First-principles data

formula  space group  case  method  remark  result
bare anatase-phase TiO2 (101) substrate  -  S atom (bonded to 2 C, and to Ti of the surface) of intact adsorbed thiophene, adsorption density 0.86 nm⁻²  HSE06 ΔSCF on r²SCAN+rVV10 geometries  not checked against measurements  core-level S 2p3/2 binding-energy shift (relative to S bonded to 2 C in gaseous thiophene) -0.31 eV
α-quartz SiO2  P3221  F on O's site next to a vacancy of O, net spin 0 μB at charge +3 and 1 μB at charge +2, in a metastable form at charge +2  r²SCAN  one charge is never the lowest (negative U); the pair isn't bound at some charges; an unsure charge correction  mass-weighted displacement ΔQ between the charge states (+3/+2) 9.29 amu^½ Å; largest displacement of an atom between the charge states (+3/+2) 1.01 Å
wurtzite-type GaN with calcium substituted on 25% and germanium on 25% of the cation sites  -  no applied stress, one quasirandom Ga24Ca12Ge12N48 supercell, single-domain homogeneous reversal by way of the h-BN-type structure  GGA-PBEsol  the same calculation in r2SCAN+rVV10 missed its lab check; real films switch at far lower fields  intrinsic coercive field from the path's steepest slope (forward) 33.0 MV/cm; intrinsic coercive field from the path's steepest slope (backward) 33.1 MV/cm
bare AlN (10-10) substrate  -  N atom (bonded to H and 2 Si, and to Al of the surface; donating an H bond to N) of intact adsorbed SiMe3(NHSiMe3), adsorption density 0.59 nm⁻²  r²SCAN ΔSCF on r²SCAN+rVV10 geometries  not checked against measurements; at best metastable, as a reacted form is lower  core-level N 1s binding-energy shift (relative to N bonded to H and 2 Si in gaseous SiMe3(NHSiMe3)) 0.86 eV; initial-state part of the N 1s shift (relative to N bonded to H and 2 Si in gaseous SiMe3(NHSiMe3)) 2.34 eV; final-state (screening) part of the N 1s shift (relative to N bonded to H and 2 Si in gaseous SiMe3(NHSiMe3)) -1.48 eV
HfO2  Pca21  W on Hf's site, charge +1, spin 1/2, about C1 symmetry, nucleus: Hf with 7 O at 2.02 to 2.24 Å, 3.39 Å from the atom with the most spin  r²SCAN on HSE06 geometries  hardly checked against measurements for such a metal; the electron may be partly the host's own; the isotropic part lacks core polarization  isotropic ¹⁷⁷Hf hyperfine coupling a 12.3 MHz; axial ¹⁷⁷Hf hyperfine coupling b (A∥ = a + 2b) 0.52 MHz
product complex of the gas-phase abstraction SiH(N(CH3)2)3 + F → Si(N(CH3)2)3 + HF  -  spin doublet  ωB97X-D3(BJ)  -  Si-H distance (bond that the reaction breaks) 2.69 Å; Si-H Mayer bond order (bond that the reaction breaks) 0.03; F-H distance (bond that the reaction forms) 0.98 Å; F-H Mayer bond order (bond that the reaction forms) 0.85
Si(111), with one OH on each top Si atom  -  loss peak (mostly the O-H stretch of OH bonded to Si) in the infrared difference spectrum (after less before, reacting groups only, field normal to the surface, 20 cm-1 line width) of the step O-H* + MoO2Cl2 → O-MoO2Cl* + HCl, 1.2 nm² cell  r²SCAN+rVV10  not checked against measurements; an idealized termination; the product may have lower forms  infrared intensity lost (per cell, as that of one line of the same height) 76 km/mol
trigonal Si3N4  P31c, No. 159  α-Si3N4 structure type, shear on the (11-20) plane along [0001], all other stress components relaxed  RPBE  the indices depend on the axes' setting, which may be turned 180° about c from the usual one  true shear stress (at 21% shear strain) 24.1 GPa; true shear stress (at 24.5% shear strain) 27.0 GPa; true shear stress (at 28% shear strain) 28.8 GPa; true shear stress (at 29.8% shear strain) 28.5 GPa; true shear stress (at 31.5% shear strain) 16.8 GPa
the reaction Ru(acac)2(CO)2* + H* → Ru(acac)(CO)2* + Hacac* on Ru(10-15) precovered with 8.9 H per nm²  -  1.69 nm² cell, Hacac: acetylacetone (enol), acac: acetylacetonate  r²SCAN+rVV10//rev-vdW-DF2  the same calculation in rev-vdW-DF2 missed its lab check on clean surfaces' barriers; DFT didn't follow the whole path  activation barrier from the separately adsorbed reactants 1.11 eV
monoclinic ZrO2  -  complex formed by Sr replacing Zr and Nb replacing Zr (Sr_Zr–Nb_Zr), charge -2, spin 1/2, about C1 symmetry, nucleus: O with 1 Zr at 1.99 Å, 1 Nb at 2.01 Å and 1 Sr at 2.44 Å, 2.01 Å from the atom with the most spin  r²SCAN on HSE06 geometries  the sign means little, as η is near 1  quadrupole coupling eQVzz/h of ¹⁷O 1.84 MHz
amorphous oxide with a metal composition of In:Ga:Zn = 4:1:1  -  O atom (bonded to 3 In at 2.06 to 2.11 Å), quenched structure 5, no defects  HSE06 on r²SCAN geometries  such values missed their lab check; a learned potential made the glass  quadrupole coupling C_Q of ¹⁷O 5.71 MHz
amorphous indium gallium oxide with an atomic In:Ga ratio of 1:1  -  O atom (bonded to 3 In and 1 Ga; 3.15 Å from the defect) at an O vacancy with one H 3.4 Å away (charge -1; as H on metal; the missing O was bonded to 3 In and 1 Ga; the metals nearest to the vacant site are In at 1.5 Å, In at 2.0 Å, Ga at 2.2 Å, In at 3.3 Å and Ga at 3.6 Å)  LAK on r²SCAN geometries  such values missed their lab check; a learned potential made the glass; metals trap two of the electrons, and in HSE06 such forms are almost never as stable as charge +1  quadrupole coupling C_Q of ¹⁷O 2.25 MHz
sapphire (Al2O3)  -  complex formed by the O self-interstitial and La replacing Al (O_i–La_Al), most stable configuration of each charge state  DD-r²SCAN  not checked against measurements  relaxation volume (charge -2, Fermi level at the valence band top) 28.6 Å³; relaxation volume (charge -2, Fermi level at the conduction band bottom) 12.5 Å³; slope of the formation energy with tensile biaxial strain in the (001) plane (charge -2, Fermi level at the valence band top) -1161 meV/%; slope of the formation energy with tensile strain under uniaxial stress along [100] (charge -2, Fermi level at the valence band top, minimum over orientations) -437 meV/%; slope of the formation energy with tensile strain under uniaxial stress along [100] (charge -2, Fermi level at the valence band top, maximum over orientations) -385 meV/%
bare Ta(110)  -  ordered monolayer of the alkyne C8H6 (R-C≡CH → RCC* + ½ H2, R = phenyl)  rev-vdW-DF2  not checked against measurements; a small difference, which magnifies errors  reaction energy per added molecule (on going from 3.72 to 4.35 per nm², negative if favourable) -4.1 eV; reaction energy per added molecule (on going from 4.35 to 5.21 per nm², negative if favourable) -1.7 eV
perovskite BaTiO3 with 2 Na for Ba and 2 Ta for Ti in 8 formula units  -  one quasi-random cell, stress-free, space group Cm, pseudocubic axes a ≤ b ≤ c, single domain at 0 K and fixed strain  r²SCAN+rVV10 with PBEsol's Born charges and ε∞  this method missed its lab check; the cell is polar, so this may be a frozen ferroelectric's response; its force constants are noisier than usual  lowest principal static permittivity 37.5; middle principal static permittivity 64.7; highest principal static permittivity 83.6
ZrCp adsorbed on Al-terminated D023-ZrAl3(110)  -  -  r²SCAN+rVV10//rev-vdW-DF2  the same calculation in rev-vdW-DF2 missed its lab check  formation energy (against Zr(s), CH4(g) and H2(g)) 3.96 eV
amorphous In-Ga-Zn oxide (In:Ga:Zn = 2:1:3)  -  O atom (neighbours Zn at 2.05 Å (which has 4 O), Zn at 2.06 Å (4 O), In at 2.14 Å (6 O), In at 2.16 Å (6 O)), defect-free, quenched sample 4, 1 eV broadening, energy scale calibrated to ZnO's measured peak  r²SCAN with a full core hole  not checked against measurements; a learned potential made the glass  peak cross-section of the O K-edge absorption (1st of 3 peaks) 1.03 Mb; peak cross-section of the O K-edge absorption (2nd of 3 peaks) 0.91 Mb; peak cross-section of the O K-edge absorption (3rd of 3 peaks) 0.50 Mb
calcium-doped wurtzite Zn0.67Mg0.33O (16.7% of cation sites)  -  no applied stress, one quasirandom Zn24Mg16Ca8O48 supercell, single-domain homogeneous reversal by way of the h-BN-type structure  r²SCAN  the same calculation in r2SCAN+rVV10 missed its lab check; probably an upper bound; real films switch at far lower fields  intrinsic coercive field from the path's steepest slope (forward) 8.0 MV/cm; intrinsic coercive field from the path's steepest slope (backward) 8.7 MV/cm
MgO  Fm-3m  Nb on Mg's site, charge +1, spin 1, about D4h symmetry, nucleus: Nb with 6 O at 2.11 to 2.18 Å, part of the defect and with the most spin  HSE  transition-metal guests' couplings missed their lab check; much of the isotropic part may be the PAW potential's error; the PAW potential put a test molecule's isotropic part far off; the orbital term is left out, and may be large  isotropic ⁹³Nb hyperfine coupling a -251 MHz
aqueous etch step in which HF and H3O⁺ together break the Si-O bond of the Hf-silicate cluster SiF3-OHf(OH)3  -  microsolvated by 3 additional H2O, c(preassociated etchant) = 1 mol/L, associative path  PBE0-D3(BJ)/SMD//B3LYP-D4  this method missed its lab check; the change with temperature is unreliable; the metal has fewer neighbors than in many solids, so may react far more easily than its film; the metal may hold too few waters; forms with a further bridge, which can be much lower, were left out  log10 of the Eyring rate per bond in s⁻¹ (80 °C, 1 mol/L of preassociated etchant) 6.3
F interstitial in amorphous InGaZnO4 (cooling rate 270 K/ps)  -  -  r²SCAN  a learned potential made the glass; not checked against measurements; a lower hop is often missed; one hop doesn't show how mobile it is  standard deviation over sites of the lowest single-hop barrier (charge -1, F moves to another place) 0.52 eV
cubic Mo3Si  Pm-3n, No. 223  isolated [110] wire in vacuum, 0.87 nm in diameter,, 28 atoms per unit cell, composition Mo21Si7, T = 300 K, transport along the wire axis  RPBE on rescaled r²SCAN geometries  not checked against measurements  ballistic conductance 2.70 G₀; ballistic conductance per cross-sectional area 0.348 ×10¹⁵ S/m²; ratio to the bulk's ballistic conductance per area 0.456; ratio to the bulk's conductivity (at the same constant relaxation time) 0.214
amorphous indium zinc oxide with an atomic In:Zn ratio of 5:1  -  Zn atom (neighbours O at 1.87, 1.92, 1.96 and 2.21 Å; nearest metal Zn at 2.60 Å; 2.49 Å from the defect) at an O vacancy (charge +2; the missing O was bonded to 1 In and 2 Zn; nearest metals In at 2.2 Å, Zn at 2.3 Å, Zn at 2.5 Å, In at 3.2 Å and In at 3.7 Å)  r²SCAN  not checked against measurements; a learned potential made the glass; without the cell's charged background, about 0.2 eV higher per unit of positive charge; with the core hole its sign may differ  initial-state Zn 1s binding-energy shift (relative to its element's mean in the defect-free film) 0.55 eV; initial-state Zn 1s binding-energy shift (relative to the same atom without the defect) 0.98 eV
amorphous oxide with a metal composition of In:Ga:Zn = 2:3:1  -  O atom (bonded to 2 In and 1 Ga at 1.83 to 2.10 Å), quenched structure 4, no defects  r²SCAN  such values missed their lab check; a learned potential made the glass  quadrupole coupling C_Q of ¹⁷O 5.65 MHz; field-gradient asymmetry η 0.42